{"compound": "a-Ge₀.₃₆Te₀.₃₄As₀.₃", "method": "r²SCAN", "remark": "a learned potential made the glass", "ε(0)": 21.960}
{"compound": "amorphous Ge19Te43S38", "method": "r2SCAN+rVV10", "remark": "a learned potential made the glass; the alloy has partly unmixed", "static permittivity εs": 17.9}
{"compound": "a-Si₀.₅₃Ba₀.₃₆Al₀.₁₁Ox", "method": "r²SCAN", "remark": "a learned potential made the glass", "ε(0)": 9.211}
{"compound": "amorphous Si69Zn31 oxide", "method": "r²SCAN", "remark": "a learned potential made the glass", "ε(0)": 6.120}
{"compound": "a-Ba₀.₃₈Hf₀.₃₈Zr₀.₂₄Ox", "method": "r²SCAN", "remark": "a learned potential made the glass", "ε(0)": 17.108}
{"compound": "a-In₀.₈₄Sn₀.₁₁Al₀.₀₅Ox", "method": "r²SCAN", "remark": "a learned potential made the glass", "ε(0)": 15.297}
{"compound": "amorphous Ge10As5Se45Te40", "method": "r2SCAN+rVV10", "remark": "a learned potential made the glass", "static permittivity εs": 20.2}
{"compound": "a-SiCNH (atomic ratio Si:C:N:H = 64:19:7:10, ρ = 2.044 g/cm³)", "method": "r²SCAN", "remark": "a learned potential made the glass", "ε(0)": 12.699}
{"compound": "a-Si₀.₇B₀.₁₅La₀.₁₅Ox", "method": "r²SCAN", "remark": "a learned potential made the glass", "ε(0)": 6.305}
{"compound": "amorphous Ga29Ge12Te59", "method": "r²SCAN", "remark": "a learned potential made the glass", "ε(0)": 17.070}
{"compound": "a-In-Ga-O (cation ratio In:Ga = 73:27)", "method": "r²SCAN", "remark": "a learned potential made the glass", "ε(0)": 14.494}
{"compound": "a-SiNH (atomic ratio Si:N:H = 69:24:7, ρ = 2.191 g/cm³)", "method": "r²SCAN", "remark": "a learned potential made the glass", "ε(0)": 11.408}
{"compound": "a-Si₀.₈₂Mg₀.₁₈Ox", "method": "r²SCAN", "remark": "a learned potential made the glass", "ε(0)": 4.669}
{"compound": "a-Ta₀.₅₁Ga₀.₄₉Ox", "method": "r²SCAN", "remark": "a learned potential made the glass", "ε(0)": 13.181}
{"compound": "amorphous Al55Hf45 oxynitride with 46% N", "method": "r²SCAN", "remark": "a learned potential made the glass", "ε(0)": 15.897}
{"compound": "amorphous silicon magnesium oxynitride (Si₀.₅₇Mg₀.₄₃O₀.₇₈₅N₀.₅₂₃)", "method": "r²SCAN", "remark": "a learned potential made the glass", "ε(0)": 7.909}
{"compound": "a-Zn₀.₇₇Al₀.₂₃Ox", "method": "r²SCAN", "remark": "a learned potential made the glass", "ε(0)": 11.655}
{"compound": "amorphous silicon-nitrogen (51 at.% Si and 49 at.% N, ρ = 2.488 g/cm³)", "method": "r²SCAN", "remark": "a learned potential made the glass", "ε(0)": 10.100}
{"compound": "amorphous aluminum yttrium hafnium oxynitride (Al₀.₇₆Y₀.₁₄Hf₀.₁O₀.₇₁₁N₀.₅₅₉)", "method": "r²SCAN", "remark": "a learned potential made the glass", "ε(0)": 14.145}
{"compound": "a-Si₀.₅₇Al₀.₁₆Mg₀.₁₆Sr₀.₁₁Ox", "method": "r²SCAN", "remark": "a learned potential made the glass", "ε(0)": 6.309}
{"compound": "amorphous aluminum silicon oxynitride (Al₀.₇₉Si₀.₂₁O₁.₂₄₈N₀.₂₃₈)", "method": "r²SCAN", "remark": "a learned potential made the glass", "ε(0)": 9.149}
{"compound": "amorphous indium tin zinc oxide (In₀.₈₄Sn₀.₀₉Zn₀.₀₇O₁.₅₁)", "method": "r²SCAN", "remark": "a learned potential made the glass", "ε(0)": 16.212}
{"compound": "a-Nb₀.₅₁Ta₀.₁₇Ti₀.₁₂Te₀.₂Ox", "method": "r²SCAN", "remark": "a learned potential made the glass", "ε(0)": 22.989}
{"compound": "a-Ti₀.₉₂La₀.₀₈Ox", "method": "r²SCAN", "remark": "a learned potential made the glass", "ε(0)": 30.800}